DFT results

| compound | space group | system | functional | remark | result |
|---|---|---|---|---|---|
| Mg4Al3In | R-3m | - | DFT (LDA) | - | volume 19.6 Å³/atom |
| Rb₂Mg₂SbBi | No. 99 | - | hybrid DFT (HSE06) | - | calculated widest gap near the Fermi level 1.360 eV; calculated gap between filled and empty levels 1.360 eV |
| Cd3Hg2S5 | R3m | neutral Cd vacancy (site 3 of 3), 30-atom cell | hybrid DFT (HSE06) | doubtful | calculated widest gap near the Fermi level 1.119 eV; net spin moment of the cell 0.500 μB; largest spin moment on one atom 0.110 μB |
| ScAlO3 | R3c | neutral Al vacancy, 40-atom cell | HSE06+D3(BJ) | - | calculated widest gap near the Fermi level 4.963 eV; calculated gap between filled and empty levels 0.869 eV; net spin moment of the cell 3 μB; largest spin moment on one atom 0.539 μB |
| spinel Sc₂ZnS₄ | - | V(Sc)⁰, simulation box of 28 atoms | DFT (PBE) | doubtful: the moment doesn't fit the electron count, so bands are partly filled on this k-mesh | net spin moment of the cell 2.005 μB; largest spin moment on one atom 0.255 μB |
| Sb2Se2Te | R3m | Bi substituting for Te, under +3% of biaxial strain in the (0001) plane, 1 in 7 | PBE+D3(BJ) | - | lattice constant a 4.230 Å; lattice constant c 27.70 Å; mean distance from the doped site to its 3 nearest neighbours 3.052 Å; change in volume per atom -0.661 % |
| Th₂N₂Se | No. 139 | Br(Se), 1 out of 5 | SevenNet-0 (machine-learned potential) | - | substitution energy -0.79 eV |
| MoN | No. 194 | S(N), 1 out of 16 | DFT (PBE) | - | density of states within about 0.4 eV of the Fermi level 0.434 states/eV per atom |
| ordered GeS₀.₄Te₀.₆ (010) surface | No. 8 | 8.0-Å-thick slab | rSCAN | - | electron affinity 4.08 eV |
| spinel Sn₃N₄ | No. 227 | V(N)⁰, supercell of 28 atoms, under tin-rich conditions | DFT (PBE) | - | defect formation energy 1.41 eV |
| LiAg₂Cd (110) surface | No. 225 | 9.1-Å-thick slab | PBE+D3(BJ) | - | work function 3.92 eV |
| Ba2S3 | I41md | - | PBEsol+D3(BJ) | - | energy of formation -2.02 eV/atom |
| Li₂AgBr₃ (010) surface | No. 12 | 18.0-Å-thick slab | DFT (PBE) | - | mean distance to the nearest neighbour 2.691 Å; distance between the film's outermost nuclei 16.06 Å; shortest distance between two atoms 2.471 Å |
| chalcopyrite CdGeAs₂ (110) surface | - | 12.6-Å-thick slab | DFT (r2SCAN) | doubtful: it includes the strain energy of another functional's geometry | surface energy 0.58 J/m2 |
| W (110) surface | - | 11.3-Å-thick slab | DFT (r2SCAN) | - | density of states within about 0.2 eV of the Fermi level 0.639 states/eV per atom |
| Sc₂GaN₃ | No. 164 | - | DFT (PBE) | doubtful: it includes the strain energy of another functional's geometry | energy of formation -1.25 eV/atom |